Compound & Symmetry & Case & Method & Remark & Result \\
\hline
Ba3LaRuIrO9 & P63mc & at 300 K & r2SCAN & - & 50% quantile of the κL-weighted phonon frequency distribution 53 cm^-1; 90% quantile of the κL-weighted phonon frequency distribution 243 cm^-1 \\
SrZnSbF & P4/nmm, no. 129 & - & r2SCAN & - & single-axis rms displacement u_rms (Sr, 0 K) 0.045 Å; single-axis rms displacement u_rms (Zn, 0 K) 0.052 Å; single-axis rms displacement u_rms (Sb, 0 K) 0.041 Å; single-axis rms displacement u_rms (F, 0 K) 0.065 Å \\
BaGd2S4 & Pnma & - & r2SCAN+rVV10 & - & single-axis rms displacement u_rms (Ba, 298 K) 0.093 Å; single-axis rms displacement u_rms (Gd, 298 K) 0.086 Å; single-axis rms displacement u_rms (S, 298 K) 0.092 Å \\
Sr6Y2Ga4O15 & C2 & holes & r2SCAN + SOC & The holes are so heavy that they may hop rather than move in bands, which the calculation assumes & thermopower S with 1e+18 carriers/cm³ at 900 K 868 μV/K; thermopower S with 1e+19 carriers/cm³ at 900 K 669 μV/K; thermopower S with 1e+20 carriers/cm³ at 900 K 471 μV/K; thermopower S with 1e+21 carriers/cm³ at 900 K 274 μV/K \\
HfPN₃ & C2/c, no. 15 & - & r2SCAN & - & average self-force constant of Hf 316 N/m; average self-force constant of P 707 N/m; average self-force constant of N 373 N/m \\
InSiTe₃ & C2/m, no. 12 & at 600 kelvin & r2SCAN+rVV10 & - & 50% quantile of the κL-weighted phonon frequency distribution 26 cm^-1; 90% quantile of the κL-weighted phonon frequency distribution 57 cm^-1 \\
CaPdF₄ & I4/mcm, no. 140 & at 300 kelvin & r2SCAN & - & median mean free path of heat carriers 26 nm; median speed of heat-carrying phonons 2.6 km/s; median relaxation time τ of the heat carriers 8.6 ps \\
Zn₃Ti₂O₇ & Cmc2₁, no. 36 & negative charge carriers (e⁻) & HSE06 + SOC & - & thermopower S with 1e+18 carriers/cm³ at 900 K -847 μV/K; thermopower S with 1e+19 carriers/cm³ at 900 K -649 μV/K; thermopower S with 1e+20 carriers/cm³ at 900 K -451 μV/K; thermopower S with 1e+21 carriers/cm³ at 900 K -256 μV/K \\
Cs₂NaVF₆ & C2/m, no. 12 & - & r2SCAN+U & - & root mean square displacement (RMSD) of V along the crystallographic a axis at 298 K 0.096 Å; √⟨u_b²⟩ of V at 298 K 0.095 Å; 298 K rms displacement ⟨u_c²⟩^(1/2) of vanadium atoms 0.093 Å; root mean square displacement (RMSD) of F along the crystallographic a axis at 298 K 0.134 Å; √⟨u_b²⟩ of F at 298 K 0.132 Å; 298 K rms displacement ⟨u_c²⟩^(1/2) of fluorine atoms 0.134 Å \\
Y6Pt13Ga4 & Im-3m & - & r2SCAN & - & single-axis rms displacement u_rms (Y, 0 K) 0.039 Å; single-axis rms displacement u_rms (Pt, 0 K) 0.031 Å; single-axis rms displacement u_rms (Ga, 0 K) 0.042 Å \\
GeAs & R3m, no. 160 & - & r2SCAN+rVV10 & - & phonon band center 179 cm^-1; Debye temperature from the mean phonon frequency 343 K; largest phonon band gap 66 cm^-1; zero-point vibrational energy 33.3 meV/atom; gravimetric heat capacity at constant volume (298 K) 0.314 J/g·K \\
YSb₃S₆ & P2₁/m, no. 11 & - & r2SCAN+rVV10 & without LO-TO splitting & maximum zone-center phonon frequency (no LO-TO splitting) 360 cm^-1 \\